Calculated properties

| crystal | symmetry | theory | mass density [g/cm3] | formation energy ΔE<sub>cp</sub> relative to the most competing phases [meV per atom] | cohesive energy [eV/atom] |
|---|---|---|---|---|---|
| CsCN<sub>3</sub>H<sub>4</sub> | Pnma | r2SCAN | 3.12 | -7 | 3.93 |